rSCAN predicts that alpha-C3Mg2 ((001) plane strained biaxially by +2%, remaining dimensions unchanged) (remark: doubtful) has a hole effective mass (harmonic mean over directions) of 1.243 mₑ.
HSE12s predicts that triclinic C9H6FNO3Te (P-1) (remark: doubtful) has a hole effective mass (harmonic mean over directions) of 2.949 mₑ.
DFT (PBEsol) gives tetragonal Hg2InLiS2Se2 (P-4) (ε_biax = +1% in the (001) plane) a hole effective mass (harmonic mean over directions) of 0.251 mₑ, an E_strain of 0.616 meV per atom and an average in-plane stress (σxx + σyy)/2 (tensile > 0) of 0.419 GPa.
DFT (PBEsol) gives rhombohedral Ag3NbS3Se (R3m) a hole effective mass (harmonic mean over directions) of 0.676 mₑ.
r2SCAN meta-GGA gives KRb2Ag3O6 (C2/m) (C2/m order with 67% unlike pairs) (remark: doubtful) a hole effective mass (harmonic mean over directions) of 1.691 mₑ.
DFT-LDA gives rhombohedral indium gallium cadmium oxide InGaCdO4 (R3m) (cell parameters taken from InGaZnO4) a hole effective mass (harmonic mean over directions) of 1.162 mₑ.
vdW-DF2 gives tetragonal scandium silver selenide Sc5AgSe8 (I-4) a hole effective mass (harmonic mean over directions) of 0.889 mₑ.
AM05 gives rocksaline MgN2W a hole effective mass (harmonic mean over directions) of 0.365 mₑ.
r2SCAN+D3(BJ) predicts that triclinic C6H6In2F2O4 (P-1) (at a pressure of 0.5 GPa) (remark: doubtful) has a hole effective mass (harmonic mean over directions) of 3.249 mₑ.
SCAN predicts that Al3B2P5 (I-4m2) (on the lattice of Al3B2As5) has a hole effective mass (harmonic mean over directions) of 0.367 mₑ.
TASK gives AgAlGeS4 (I-4) a hole effective mass (harmonic mean over directions) of 1.396 mₑ and a median optical excitation energy of 7.453 eV.
r2SCAN meta-GGA gives orthorhombic hafnium titanium oxide HfTi3O8 (Immm) a hole effective mass (harmonic mean over directions) of 2.293 mₑ.
DFT-LDA predicts that orthorhombic Ge2SeTe (Pmn21) (ε_biax = +2.4% in the (010) plane) has a hole effective mass (harmonic mean over directions) of 0.365 mₑ.
MS0 gives monoclinic cesium potassium rubidium sulfide Cs2KRbS6 (Cm) a hole effective mass (harmonic mean over directions) of 3.659 mₑ.
DFT (PBEsol) gives LaTaN2O (Fmmm) (+1.5% biaxial strain in the (001) plane) a hole effective mass (harmonic mean over directions) of 0.300 mₑ, an E_strain of 7.244 meV per atom and an average in-plane stress (σxx + σyy)/2 (tensile > 0) of 6.046 GPa.
DFT (PBEsol) predicts that tetragonal strontium hafnium selenide SrHfSe3 (I4/mcm) (remark: doubtful) has a hole effective mass (harmonic mean over directions) of 0.211 mₑ.
revTPSS gives tetragonal AuCs5O2Te (P4/mmm) (uniaxial [001] strain of +1.5%) (remark: doubtful) a hole effective mass (harmonic mean over directions) of 1.894 mₑ.
vdW-DF2 predicts that monoclinic Br2C4F6Te (C2/c) (at a pressure of 4.5 GPa) has a hole effective mass (harmonic mean over directions) of 1.535 mₑ.
r2SCAN meta-GGA gives zircon-type BiO4V (ε_biax = -0.8% in the (100) plane) a hole effective mass (harmonic mean over directions) of 0.740 mₑ, an E_strain of 1.930 meV per atom and an average in-plane stress (σxx + σyy)/2 (tensile > 0) of -2.448 GPa.
mBJ predicts that Sn3GeO8 (Pmmm) (-1% biaxial strain in the (010) plane) has a hole effective mass (harmonic mean over directions) of 1.963 mₑ.
r2SCAN meta-GGA predicts that monoclinic Ca3SSe2 (Pm) has a hole effective mass (harmonic mean over directions) of 0.563 mₑ.
DFT-LDA predicts that trigonal AgBr6RbSi (P312) (remark: doubtful) has a hole effective mass (harmonic mean over directions) of 2.511 mₑ.
DFT (PBEsol) predicts that monoclinic lithium tantalum oxide Li2TaO3 (C2/m) (ordered variant in C2/m) (remark: doubtful: the gap is so narrow that the bands may be inverted) has a hole effective mass (harmonic mean over directions) of 1.448 mₑ.
DFT (PBEsol) predicts that trigonal MgMnO6Te (P312) (at a pressure of 4 GPa) (remark: not the ground state) has a hole effective mass (harmonic mean over directions) of 2.857 mₑ, a highest spin moment of any atom of 2.632 Bohr magnetons, a MAE (positive for easy axis) of 0.014 meV per atom, a uniaxial magnetocrystalline anisotropy constant Ku (positive for easy axis) of 0.217 MJ/m³ and a M_orb for the most magnetic atomic species of -0.020 Bohr magnetons.
HSE06 hybrid DFT gives MgZnIn4Se8 (R3m) (remark: doubtful) a hole effective mass (harmonic mean over directions) of 0.639 mₑ.
WC predicts that monoclinic CuSTeY (P21/c) has a hole effective mass (harmonic mean over directions) of 0.393 mₑ.
DFT-LDA predicts that CsZnCoH6 (P312) has a hole effective mass (harmonic mean over directions) of 1.727 mₑ, a Voigt–Reuss–Hill shear modulus of 17.04 GPa, a modulus of elasticity (Hill average) of 45.34 GPa, a C11 of 88.28 GPa and a C12 of 38.27 GPa.
SCAN gives tetragonal At2Cl2Cs2Sn (I4/mmm) (at a pressure of 0.5 GPa) a hole effective mass (harmonic mean over directions) of 0.324 mₑ.
DFT (PBEsol) gives chalcopyrite AlCuS2 (ε_biax = -1% in the (001) plane) a hole effective mass (harmonic mean over directions) of 0.658 mₑ, an E_strain of 1.185 meV per atom and an average in-plane stress (σxx + σyy)/2 (tensile > 0) of -0.994 GPa. In experiments on unstrained AlCuS2 (I-42d), the hole mass is 1.1 m_e (single crystal, heavy holes, topmost valence band V1, from exciton translation mass 1.0-1.3, exciton reflectivity analysis).
GLLB-SC gives MgZn5Se2Te4 (P3m1) (-2.4% biaxial strain in the (0001) plane) a hole effective mass (harmonic mean over directions) of 0.324 mₑ.
r2SCAN meta-GGA predicts that rhombohedral rubidium potassium cadmium phosphide Rb2K2CdP2 (R-3m) has a hole effective mass (harmonic mean over directions) of 2.024 mₑ, a Voigt–Reuss–Hill shear modulus of 7.79 GPa, a modulus of elasticity (Hill average) of 20.16 GPa, a C11 of 28.66 GPa and a C12 of 11.49 GPa.
DFT (PBEsol) predicts that trigonal yttrium selenide Y2Se3 (P-3m1) (shear strain of +0.75% between the [1-100] and [0001] directions) has a hole effective mass (harmonic mean over directions) of 0.258 mₑ, a median optical excitation energy of 4.259 eV, an E_strain of 0.172 meV per atom and a shear component of the stress tensor of 0.285 GPa.